First-principles data

Calculations on substitutional Si on the P site at the In core of the Lomer edge dislocation in cubic InP (space group F-43m, no. 216) (Burgers vector 1/2⟨110⟩, line along ⟨110⟩, glide plane (001), core structure: 5/7 ring, one defect per 16.7 Å of line) with r2SCAN (remark: the crystal between the cell's cores is strongly sheared) yield a shortest interatomic distance to Si at the core in charge state +1 of 2.62 Å, a Löwdin charge on Si at the dislocation core in charge state +1 of -0.24 e, a core-centre distance of the minimum-energy site, charge +1 of 2.4 Å and a percentage excess in Voronoi volume, in the pristine core, at its preferred site in charge state +1 of 22.1 %.
With TASK on r2SCAN geometries, we obtain for 4H-SiC:Be (P63mc, [Be] = 1.3×10²¹ cm⁻³, 2.78% of Si sites) (neutral dopant in a periodic supercell, hexagonal site with 4 C neighbors, undoped r2SCAN lattice parameters, 3m site symmetry, without SOC) (remark: not checked against measurements; another form is close in energy, and other methods may prefer it; one dopant per cell can't show mixed charge states) a number of free holes per dopant atom of 2.